Task: estimate the r2SCAN result for rubidium silver bismuth chloride (Rb₂AgBiCl₆) in Fm3̄m.
Answer: density-of-states mass of the electrons 1.00 mₑ, density-of-states mass of the holes 1.15 mₑ, mean hole mass in r2SCAN 0.45 mₑ, electrons' least distance to the next band, among the states near their edge 1.73 eV, electron mass in the lightest direction 0.40 mₑ and electron mass in the heaviest direction 0.40 mₑ

Task: estimate the r2SCAN+rVV10 result for CsAlO2 in Fd-3m.
Answer: density-of-states mass of the electrons 0.35 mₑ, density-of-states mass of the holes 10.14 mₑ, electrons' least distance to the next band, among the states near their edge 0.98 eV, electron mass in the lightest direction 0.36 mₑ, electron mass in the heaviest direction 0.36 mₑ and distance from the electrons' edge to the other spin's 0.00 eV

Task: estimate the r2SCAN+rVV10 result for Rb2SiF6 in Fm-3m.
Answer: density-of-states mass of the electrons 0.53 mₑ, density-of-states mass of the holes 33.12 mₑ, electrons' least distance to the next band, among the states near their edge 2.31 eV, electron mass in the lightest direction 0.54 mₑ, electron mass in the heaviest direction 0.54 mₑ and distance from the electrons' edge to the other spin's 0.00 eV

Q: What does r2SCAN+rVV10 give for silver zinc gallium telluride (AgZnGaTe₃) in I4̄2d?
A: The density-of-states mass of the electrons is 0.10 mₑ, the density-of-states mass of the holes is 0.72 mₑ, the electrons' least distance to the next band, among the states near their edge is 0.79 eV, the electron mass in the lightest direction is 0.10 mₑ, the electron mass in the heaviest direction is 0.11 mₑ and the distance from the electrons' edge to the other spin's is 0.00 eV.